{"formula": "Mo2SeS3", "case": "sheet", "xc": "GFN1-xTB (tight binding)", "mean electron mass [m_e]": 0.55}
{"formula": "rhombohedral ordered ZnS₀.₆Se₀.₄", "sg": "R3m", "case": "under +1.5% shear between [112̄0] and [11̄00]", "xc": "DFT-LDA", "mean electron mass [m_e]": 0.14}
{"formula": "monoclinic Mg₂C₂O₃Te₃", "sg": "C2", "xc": "r2SCAN meta-GGA", "mean electron mass [m_e]": 0.39}
{"formula": "monoclinic ordered Sc₀.₅In₀.₂₅Al₀.₂₅N", "sg": "Cm", "xc": "r²SCAN+D3(BJ)", "mean electron mass [m_e]": 0.53}
{"formula": "cubic lead monosulfide", "sg": "Fm3̄m", "case": "at the lattice parameters of BaS", "experimental value": "unstrained PbS (halite, Fm-3m): electron mass 0.16 m_e (density-of-states)", "xc": "DFT (PBEsol)", "mean electron mass [m_e]": 0.19}
{"formula": "monoclinic ordered Hf₀.₅Zr₀.₅GeO₄", "sg": "C2/m", "xc": "r2SCAN meta-GGA", "mean electron mass [m_e]": 1.01}
{"formula": "monoclinic ordered Ge₀.₅Si₂.₅N₄", "sg": "Pm", "case": "under biaxial strain of +1.5% in the (001) plane, other dimensions fixed", "xc": "GFN1-xTB (tight binding)", "mean electron mass [m_e]": 0.94}
{"formula": "trigonal In₂AlN₃", "sg": "P3̄m1", "xc": "GLLB-SC", "mean electron mass [m_e]": 0.16}
{"formula": "ferroelectric LiTaO3", "sg": "R3c", "xc": "DFT (PBEsol)", "mean electron mass [m_e]": 0.98}
{"formula": "orthorhombic ordered Zr₀.₅Ti₀.₅O₂", "sg": "Cmmm", "case": "ε_biax = -1% in the (001) plane", "xc": "vdW-DF-C09", "remark": "doubtful", "mean electron mass [m_e]": 0.91}
{"formula": "cubic cesium sodium indium chloride", "sg": "Fm3̄m", "xc": "GLLB-SC", "mean electron mass [m_e]": 0.56}
{"formula": "trigonal ordered AlTe₀.₅Se₀.₂₅S₀.₂₅", "sg": "P3m1", "xc": "PBE+D3(BJ)", "mean electron mass [m_e]": 0.60}